[VOF4(H2O)]- (solvent: water) (geometry: distorted octahedral, multiplicity: 1) was studied in B3LYP-D4/C-PCM with no outer waters, where its highest harmonic frequency equals 3841 1/cm.
[MoO2F2(OH)2]³⁻(aq) (spin-1/2, in a distorted octahedral environment) was studied in B3LYP-D4/C-PCM with no outer waters, where its highest harmonic frequency equals 3801 1/cm.
Within B3LYP-D4/C-PCM with no outer waters, aqueous [VOF(OH)(H2O)3]⁺ (distorted octahedral, singlet) is found to have a highest harmonic frequency of 3829 1/cm.
aqueous [Ni(N2H4)(H2O)5]²⁺ (octahedral, triplet, ligand bound by 1 amine N; ligand, in any protonation state: hydrazine) was studied in B3LYP-D4/C-PCM with no outer waters, where its highest harmonic frequency equals 3825 1/cm.
aqueous [Pb(HO2)(H2O2)(OH)] (distorted trigonal pyramidal, singlet, ligand bound by 1 O and 1 OH, protonated at O ×2 and coordinated O; ligand, in any protonation state: peroxide) was studied in B3LYP-D4/C-PCM with no outer waters, where its highest harmonic frequency equals 3786 1/cm.
Within B3LYP-D4/C-PCM with no outer waters, aqueous [Co(CH3S)(H2O)5]⁺ (octahedral, quartet, ligand bound by 1 thiol S; ligand, in any protonation state: methanethiolate) is found to have a highest harmonic frequency of 3837 1/cm.
aqueous [VF3(OH)(H2O)2] (distorted octahedral, doublet) was studied in B3LYP-D4/C-PCM with no outer waters, where its highest harmonic frequency equals 3826 1/cm.
[Ta(NCS)(OH)4(H2O)] in water (distorted octahedral, singlet, ligand bound by 1 N; ligand, in any protonation state: thiocyanate) was studied in B3LYP-D4/C-PCM with no outer waters, where its highest harmonic frequency equals 3831 1/cm.
Within B3LYP-D4/C-PCM with no outer waters, the AuI3²⁻ ion in water solution (trigonal planar, singlet) is found to have a highest harmonic frequency of 130 1/cm.
Within B3LYP-D4/C-PCM with no outer waters, the TaOCl2(OH)3²⁻ ion in water solution (geometry: distorted octahedral, multiplicity: 1) is found to have a highest harmonic frequency of 3807 1/cm.
aqueous [CeCl2(OH)(H2O)5] (dodecahedral, doublet) was studied in B3LYP-D4/C-PCM with no outer waters, where its highest harmonic frequency equals 3835 1/cm.
[Zn(NH3)5]²⁺ dissolved in water (trigonal-bipyramidal geometry, singlet state) was studied in B3LYP-D4/C-PCM with no outer waters, where its highest harmonic frequency equals 3568 1/cm.